* amorphous InGaZnO$_4$ surface with 6.9 OH groups per nm², band of the rock of CH3 bonded to C (mixed with the C-C stretch of CH3 bonded to C; the highest in wavenumber of 3 such; one mode per cell) at the reacting site before the step O-H* + O-SiH2(NHtBu)* → (O)2SiH2* + tBuNH2 (earlier: SiH2(NHtBu)2 binds at O-H and loses NHtBu as tBuNH2), 1.2 nm² surface cell: DFT (PBEsol) (remark: not checked against measurements; one small patch, and a learned potential made the glass) infrared intensity (per cell, field normal to the surface) 0.1 km/mol
* single Fe atom adsorbed on Au(111): transition-state theory on RPBE with r2SCAN+rVV10's prefactor (remark: the same calculation in r2SCAN+rVV10 missed its lab check on barriers; only a scale, as the barrier is under 3 kT) rate per path of hopping in the easiest direction (100 °C) 2.1e+11 s⁻¹, rate per path of hopping in the easiest direction (250 °C) 4.4e+11 s⁻¹, rate per path of hopping in the easiest direction (400 °C) 6.8e+11 s⁻¹
* rutile SnO$_2$ in P4$_2$/mnm, F$_\text{O}$-N$_\text{O}$, charge +1, spin 1/2, about C2v symmetry, nucleus: F with 3 Sn at 2.16 to 2.24 Å, part of the defect, 2.66 Å from the atom with the most spin: hybrid DFT (HSE06) (remark: in a test radical the isotropic part was over 25% off the all-electron value) principal ¹⁹F hyperfine value (smallest in size) -26.8 MHz, principal ¹⁹F hyperfine value (middle in size) -33.9 MHz, principal ¹⁹F hyperfine value (largest in size) -37.4 MHz, core-polarization part of the isotropic ¹⁹F hyperfine coupling 2.46 MHz
* the aqueous cleavage of the In-As bond of In(OH)2(H2O)-AsH2 (a cluster model of InAs) by HF, 4 further explicit waters, etchant at 1 mol/L, a path on which the metal first binds the new group: B3LYP-D4/C-PCM (remark: this method missed its lab check; the metal has fewer neighbors than in many solids, so may react far more easily than its film; the metal may hold too few waters; ωB97M-V's barriers on metals are below measured ones) Gibbs energy rise at 25 °C (between the two points that set ωB97M-V's barrier) 106.4 kJ/mol
* amorphous In-Ga oxide (In:Ga = 2:1), Ga atom (neighbours O at 1.84, 1.88 and 1.92 Å; H at 1.53 Å; nearest metal In at 3.15 Å; 1.53 Å from the defect) at an O vacancy holding two H (charge 0; as two H on metals; the missing O was bonded to 1 In and 2 Ga; nearest metals Ga at 2.0 Å, Ga at 2.1 Å, In at 2.4 Å, In at 2.9 Å and Ga at 3.6 Å): HSE06 ΔSCF on r2SCAN geometries (remark: not checked against measurements; a learned potential made the glass) core-level Ga 2p binding-energy shift (relative to its element's mean in the defect-free film) -0.09 eV
* Si$_2$Cl$_6$ adsorbed on the clean Pt(111) surface, undissociated, 0.94 molecules/nm²: r2SCAN+rVV10 (remark: this method missed its lab check; at best metastable, as a reacted form is lower in r2SCAN+rVV10) adsorption energy (negative if bound) -0.92 eV
* La$_2$Si$_2$O$_7$ (amorphous), one Kr atom, static, min.-energy site, 1 cell, d(center–nearest atom) = 2.49 Å in pristine glass, min. contact d(Kr···O) = 2.70 Å: r2SCAN+rVV10 (remark: a learned potential made the glass) harmonic wavenumber of the guest with the glass held still (highest mode) 160 cm-1, harmonic wavenumber of the guest with the glass held still (2nd highest mode) 140 cm-1, harmonic wavenumber of the guest with the glass held still (3rd highest mode) 110 cm-1
* amorphous SiO2 of ordinary density, built by bond switching, one Xe atom, at one cell's bottleneck, in a ring of 10 Si and 10 O atoms, centred 2.56 Å from the nearest atom of the undisturbed glass, closest contact Xe to O 2.92 Å: r2SCAN+rVV10 (remark: the glass is a bond-switching model) length of the hop over the barrier 7.0 Å, largest net move of an atom of the glass in the hop over the barrier 0.3 Å, barrier of that single hop from its shallower side (at coarser settings) 0.99 eV, barrier of that single hop from its deeper side (at coarser settings) 1.20 eV
* Si$_2$Cl$_6$* dissociation to SiCl$_2$SiCl$_3$* + Cl* on the (111) face of Si-terminated NiSi$_2$ carrying 5.2 CH$_2$CHCH$_2$ per nm², supercell area of 1.15 nm²: harmonic transition-state theory on optB88-vdW//rev-vdW-DF2 (remark: the same calculation in rev-vdW-DF2 missed its lab check on clean surfaces' barriers; the surface itself rearranges; the layer has a lower arrangement that the search missed; the search may have missed a lower arrangement of the layer; the barrier may be too low, as DFT didn't follow the whole path; may be too fast, as any rise to the separated fragments isn't counted) log10 of the forward rate constant in s⁻¹ (200 °C) -9.7, log10 of the forward rate constant in s⁻¹ (300 °C) -5.8, log10 of the forward rate constant in s⁻¹ (400 °C) -3.0
* surface-bound S atom on the Si-terminated ZrSi$_2$(021) slab, lattice axes ordered c < a < b, 1.6 S/nm², energetically most favourable site: rev-vdW-DF2 largest displacement of a host atom 0.31 Å, strain energy of the host lattice 0.25 eV
* clean α-Al$_2$O$_3$(0001), top Al atom (originally bonded to 3 O) carrying 3 Cl and 2 THF (the surface has 3 H on its O atoms), 1.37 nm² supercell: r2SCAN+rVV10 (remark: a state may be metastable; crowded by its periodic images) Bader charge of the Al atom 2.54 e, total Bader charge of the ligands -2.52 e, outward displacement of the Al atom 2.44 Å, length of the Al atom's shortest bond to the surface 1.88 Å, number of the Al atom's remaining bonds to the surface 1
* magnesium and tantalum co-doped o-Hf$_{0.5}$Zr$_{0.5}$O$_2$ (Pbcn), dopant contents 3.12% Mg and 6.25% Ta of cation sites, zero pressure, one Zr$_{15}$Hf$_{14}$Ta$_2$MgO$_{64}$ SQS: DFT (PBEsol) (remark: not checked against measurements) shortest edge of the pseudocubic cell 4.926 Å, middle edge of the pseudocubic cell 5.188 Å, longest edge of the pseudocubic cell 5.687 Å
* amorphous phase of In-Ga-Zn-O with 1:4:1 cation stoichiometry, O atom (bonded to 2 In and 1 Ga at 1.84 to 2.10 Å), pristine structure from quench run 3: LAK on r2SCAN geometries (remark: such values missed their lab check; a learned potential made the glass) quadrupole coupling C_Q of ¹⁷O 4.58 MHz
* pristine InAs(110), C atom (in C2H6N; bonded to 3 H and N; one of 2 alike) of the adsorbed product of the step SiMe3(NMe2) → SiMe3* + NMe2*, θ = 0.64 nm⁻²: PBEsol ΔSCF on r2SCAN+rVV10 geometries (remark: not checked against measurements; the product may have lower forms) core-level C 1s binding-energy shift (relative to C bonded to 3 H and N in gaseous SiMe3(NMe2)) -1.63 eV
* MoSi2 in I4/mmm, Hf migration by the vacancy mechanism, on Mo's site, paired with a vacancy of Mo: PBEsol on r2SCAN geometries (remark: not checked against measurements; may not be converged with the cell's size) solute-vacancy binding energy (positive if they attract) 0.08 eV
* gaseous Cr(CO)4(PH3)⁻, doublet, anion of: tetracarbonyl(phosphine)chromium: ωB97X-D3(BJ) shortest Cr-C distance (center to ligand) 1.804 Å, longest Cr-C distance (center to ligand) 1.867 Å, Cr-P distance 2.254 Å, smallest C-Cr-C angle 91 degrees, largest C-Cr-C angle 162 degrees, smallest C-Cr-P angle 89 degrees